Simulation summary

At the the study of a molecule's splitting in DFT (r2SCAN, on a path from the gas that only a learned potential relaxed) level, the (001) surface of La3Pd3Zn8 (Immm) (remark: on (001)) shows an energy barrier for dissociating gaseous H2S on the surface (r²SCAN) of 0.00 eV.
According to r²SCAN, the (001) surface of Pt7InSi2 (I4/mmm) (remark: on the Pt side of (001), with the saddle 0.87 eV below the gas) has an energy barrier for dissociating gaseous H2S on the surface (r²SCAN) of 0.00 eV.